## intermediate in the aqueous cleavage of the Si-Cl bond of Si(SiH3)3-Cl (a cluster model of silicon after a halogen's etch) by water, 2 further explicit waters, in pure water, associative path; at this point: adduct
ωB97M-V/SMD//B3LYP-D4 results
WBI of the Si–Cl bond to the leaving group: 0.35
central Si atomic charge (IAO): 0.33 e
q_IAO(leaving Cl): -0.65 e
WBI of the newly formed Si–O bond: 0.41